GaN, nearest-neighbor Fe_Ga–S_N pair, charge +1, spin 5/2, about C3v symmetry, nucleus: Ga with 4 N at 1.94 to 1.96 Å, 3.23 Å from the atom with the most spin, mean of 6 alike; r2SCAN on HSE06 geometries; ⁶⁹Ga quadrupole coupling constant: -5.39 MHz; atomic spin population (Voronoi partitioning): 0.011 electrons